CsRb(SeH)2 (Pm) by r²SCAN+rVV10 -> Se 4p PDOS per atom integrated over occupied states 4.9, normalized first moment of the occupied Se 4p projected density of states about the VBM -1.17 eV
monoclinic Ca₃Al₂P₄ (C2/c) by r²SCAN -> Al 3p PDOS per atom integrated over occupied states 1.9, P 3p PDOS per atom integrated over occupied states 4.5, normalized first moment of the occupied P 3p projected density of states about the VBM -2.17 eV